Simulation summary

At the DFT (PBEsol) level, the (100) surface of SrZn2As2 (space group I4/mmm) (8.0 Å film) shows an ionization potential of 3.74 eV. According to PBEsol+D3(BJ), a sheet of BiTe2 (space group C2/m) (1 layer) has an ionization potential of 4.93 eV. According to rMS-RPBEl, a Hg3S2Se(11-20) slab (space group P3m1) (8.4 Å film) (remark: doubtful: the cells may differ in a second way, such as a distortion that only some of them made, so their differences needn't come from the stated change) has an ionization potential of 5.37 eV. At the mTASK level, the (110) surface of Sc2Zr2O7 (space group C2/m) (15.8 Å film) shows an ionization potential of 6.84 eV. According to hybrid DFT (HSE06), the (001) surface of Sr3SiO (space group Pnma) (10.6 Å film) has an ionization potential of 1.99 eV. According to PBEsol+U+SOC, a zircon-type holmium orthovanadate(100) slab (7.1 Å film) has an ionization potential of 7.36 eV. According to hybrid DFT (HSE06), a PbN3Br(010) slab (space group Pnma) (8.4 Å film) has an ionization potential of 6.74 eV. At the SG4 level, the (11-20) surface of TlCdInBr6 (space group P312) (3.5 Å film) shows an ionization potential of 6.88 eV.